First-principles data

## bare Ru(0001), reaction [C4H7O]* + Hf(MeCp)2Me(OMe) → Me* + [C4H7O]Hf(MeCp)2(OMe)* (Hf(MeCp)2Me(OMe) = methoxo(methyl)bis(methylcyclopentadienyl)hafnium) at a full inhibitor layer of butanal (bound by butanal → C4H7O* + ½ H2; 3.8 per nm²), 1.57 nm² cell, gas at 10 Pa
transition-state theory on optB88-vdW//r2SCAN+rVV10 results
remark: not checked against measurements; an unconfirmed saddle; with estimated vibrations
Arrhenius activation energy of the reaction from the adsorbed state (250 °C): 1.36 eV
log10 of the rate constant of the reaction from the adsorbed state in s⁻¹ (250 °C): -2.7
log10 of the forward rate per site in s⁻¹, ignoring the reverse reaction (250 °C): -8.6

## amorphous SiO2 with 4.1 OH/nm², reaction C2H3O2* + NH3 → AcOH + NH2* at a full inhibitor layer of acetic acid (bound by AcOH + OH* → C2H3O2* + H2O; 3.4 per nm²), 1.45 nm² cell, gas at 10 Pa
transition-state theory on optB88-vdW//r2SCAN+rVV10 results
remark: r2SCAN+rVV10 missed its lab check on layers' densities and losses; a higher saddle may lie on the way; one patch of a glass that a learned potential made; the slab has a lower form
Arrhenius activation energy of the reaction from the adsorbed state (250 °C): 0.82 eV
log10 of the rate constant of the reaction from the adsorbed state in s⁻¹ (250 °C): 3.1
log10 of the reverse rate constant in s⁻¹ (250 °C): 7.3
log10 of the reaction probability per collision (250 °C): -7.7

## amorphous Si3N4 with 4.3 NH2 and 4.3 NH per nm², reaction N-H* + MoCl5 → N-MoCl4* + HCl at a full inhibitor layer of benzenethiol (bound by PhSH + NH2* → C6H5S* + NH3; 3.4 per nm²), less one molecule per cell,, 1.16 nm² cell, gas at 10 Pa
transition-state theory on rev-vdW-DF2//r2SCAN+rVV10 results
remark: not checked against measurements; from a constrained structure, not a true saddle; its edge-sharing tetrahedra may be unusually reactive; one patch of a glass that a learned potential made; the slab has a lower form; with estimated vibrations
Arrhenius activation energy of the reaction from the adsorbed state (400 °C): 0.50 eV
log10 of the rate constant of the reaction from the adsorbed state in s⁻¹ (400 °C): 9.4
log10 of the reaction probability per collision (400 °C): -1.6

## a-HfO2 (6.7 OH/nm²) after dissociative adsorption of MoCl5 into MoCl4* and Cl*, reaction MoCl4* + H2 → MoHCl3* + HCl, 1.19 nm² cell, gas at 10 Pa
transition-state theory on HSE06-D3(BJ)//r2SCAN+rVV10 results
remark: not checked against measurements; one patch of a glass that a learned potential made
Arrhenius activation energy of the reaction from the adsorbed state (250 °C): 1.14 eV
log10 of the rate constant of the reaction from the adsorbed state in s⁻¹ (250 °C): -0.3
log10 of the reverse rate constant in s⁻¹ (250 °C): 9.5
Arrhenius activation energy of desorption of the gaseous product (250 °C): 0.42 eV
log10 of the rate constant of desorption of the gaseous product in s⁻¹ (250 °C): 11.1
log10 of the reaction probability per collision (250 °C): -13.6

## clean TiN (100) facet, reaction Mo(PhEt)2 → C16H19Mo* + H* (by C-H scission, on the surface's metal atoms; Mo(PhEt)2 = bis(ethylbenzene)molybdenum) at a full inhibitor layer of aniline (bound by aniline → C6H6N* + ½ H2; 4.5 per nm²), less one molecule per cell,, 1.78 nm² cell, gas at 10 Pa
transition-state theory on r2SCAN+rVV10 results
remark: not checked against measurements; other bonds change too; with estimated vibrations
Arrhenius activation energy of the reaction from the adsorbed state (250 °C): 1.57 eV
log10 of the prefactor of the reaction from the adsorbed state in s⁻¹ (250 °C): 12.8
log10 of the rate constant of the reaction from the adsorbed state in s⁻¹ (250 °C): -2.3
log10 of the reverse rate constant in s⁻¹ (250 °C): 10.8

## pristine W(110), reaction MoOF4 → MoF4* + O* at a full inhibitor layer of bis(dimethylamino)dimethylsilane (bound by SiMe2(NMe2)2 → SiC4H12N* + C2H6N*; 1.3 per nm²), less one molecule per cell,, 1.48 nm² cell, gas at 10 Pa
transition-state theory on rev-vdW-DF2//r2SCAN+rVV10 results
remark: not checked against measurements; with estimated vibrations
Arrhenius activation energy of the reaction from the adsorbed state (400 °C): 0.11 eV
log10 of the rate constant of the reaction from the adsorbed state in s⁻¹ (400 °C): 12.4
log10 of the reverse rate constant in s⁻¹ (400 °C): 6.7
log10 of the reaction probability per collision (400 °C): 0.0

## Cu2O(100) with 5.6 bridging OH per nm² (a model of copper's native oxide), carrying the product of Ru(EtCp)2 → C14H17Ru* + H* (by C-H scission, and then H2O leaves to the gas, taking the surface's OH with it), reaction Ru(EtCp)(C7H8)* + H2 → RuH(C7H8)* + EtCpH, 1.43 nm² cell, gas at 10 Pa
transition-state theory on optB88-vdW//r2SCAN+rVV10 results
remark: not checked against measurements; the precursor's own reaction is doubtful; the reference surface relaxed to a lower form; the surface rearranged as it relaxed
Arrhenius activation energy of the reaction from the adsorbed state (250 °C): 1.78 eV
log10 of the rate constant of the reaction from the adsorbed state in s⁻¹ (250 °C): -6.0
log10 of the reverse rate constant in s⁻¹ (250 °C): 12.6
Arrhenius activation energy of desorption of the gaseous product (250 °C): 0.89 eV
log10 of the rate constant of desorption of the gaseous product in s⁻¹ (250 °C): 10.1
log10 of the reaction probability per collision (250 °C): -21.3

## amorphous Al2O3 with 7.2 OH/nm², reaction O-H* + SiMe3(NEt2) → O-SiMe3* + HNEt2 (SiMe3(NEt2) = (diethylamino)trimethylsilane), 1.11 nm² cell, gas at 10 Pa
transition-state theory on rev-vdW-DF2//r2SCAN+rVV10 results
remark: this method missed its lab check on sticking probabilities; one patch of a glass that a learned potential made; the slab has a lower form
Arrhenius activation energy of the reaction from the adsorbed state (250 °C): 0.95 eV
log10 of the rate constant of the reaction from the adsorbed state in s⁻¹ (250 °C): 1.9
log10 of the reverse rate constant in s⁻¹ (250 °C): -2.1
log10 of the reaction probability per collision (250 °C): -8.3

## pristine Mo(110), reaction Si(nPr)(OMe)3 → SiC5H13O2* + CH2O* + H* (in which further bonds part too; Si(nPr)(OMe)3 = trimethoxy(propyl)silane), 1.12 nm² cell, gas at 10 Pa
transition-state theory on rev-vdW-DF2//r2SCAN+rVV10 results
remark: this method missed its lab check on sticking probabilities; the adsorbed molecule has a nearly broken bond; with estimated vibrations
Arrhenius activation energy of the reaction from the adsorbed state (250 °C): 0.32 eV
log10 of the rate constant of the reaction from the adsorbed state in s⁻¹ (250 °C): 10.2

## 4H-SiC(0001), with one OH on each top Si atom, reaction O-H* + SiMe3(NMe2) → O-SiMe3* + HNMe2 (SiMe3(NMe2) = (dimethylamino)trimethylsilane), 0.98 nm² cell, gas at 10 Pa
transition-state theory on optB88-vdW//r2SCAN+rVV10 results
remark: r2SCAN+rVV10 missed its lab check on sticking probabilities; a higher saddle may lie on the way; on the hexagonally stacked one of this polytype's two terraces
Arrhenius activation energy of the reaction from the adsorbed state (250 °C): 1.72 eV
log10 of the rate constant of the reaction from the adsorbed state in s⁻¹ (250 °C): -8.0
log10 of the reverse rate constant in s⁻¹ (250 °C): -8.5
log10 of the reaction probability per collision (250 °C): -19.4

## (0001) surface of wurtzite CoO bearing 5.7 bridging OH groups per square nanometre, representing cobalt native oxide, reaction MoCl5 → MoCl4* + Cl* at a full inhibitor layer of aniline (bound by aniline + OH* → C6H6N* + H2O; 3.6 per nm²), 1.40 nm² cell, gas at 10 Pa
transition-state theory on optB88-vdW//r2SCAN+rVV10 results
remark: not checked against measurements; from a constrained structure, not a true saddle; its electronic state is in doubt; the adsorbed precursor is ionized, so this holds only at about one per cell; the rate leaves out the wait in a deeper state, so may be far too fast; the top may be a constrained point on the way into the layer; this method nearly closes the oxide's gap; with estimated vibrations
Arrhenius activation energy of the reaction from the adsorbed state (400 °C): 0.63 eV
log10 of the rate constant of the reaction from the adsorbed state in s⁻¹ (400 °C): 7.8
log10 of the forward rate per site in s⁻¹, ignoring the reverse reaction (400 °C): 4.1

## amorphous Ta2O5 with 4.7 OH per nm², carrying the product of O-H* + Ru(dmbd)(CO)3 → O-Ru(CO)3(dmbd·H)*, reaction Ru(CO)3(dmbd·H)* + H2 → RuH(CO)3* + dmbd·H2, 1.27 nm² cell, gas at 10 Pa
transition-state theory on ωB97M-V//r2SCAN+rVV10 results
remark: not checked against measurements; a higher saddle may lie on the way; one patch of a glass that a learned potential made; the precursor's own reaction is doubtful; the slab has a lower form
Arrhenius activation energy of the reaction from the adsorbed state (250 °C): 0.74 eV
log10 of the rate constant of the reaction from the adsorbed state in s⁻¹ (250 °C): 3.5
log10 of the reverse rate constant in s⁻¹ (250 °C): 4.6
log10 of the reaction probability per collision (250 °C): -8.7

## pristine Cu(111), reaction Co(CO)3(NO) → O* + C3CoNO3*, 0.88 nm² cell, gas at 10 Pa
transition-state theory on rev-vdW-DF2//r2SCAN+rVV10 results
remark: this method missed its lab check on sticking probabilities; with estimated vibrations
Arrhenius activation energy of the reaction from the adsorbed state (250 °C): 0.75 eV
log10 of the rate constant of the reaction from the adsorbed state in s⁻¹ (250 °C): 6.7
log10 of the reverse rate constant in s⁻¹ (250 °C): -1.1
log10 of the forward rate per site in s⁻¹, ignoring the reverse reaction (250 °C): -3.0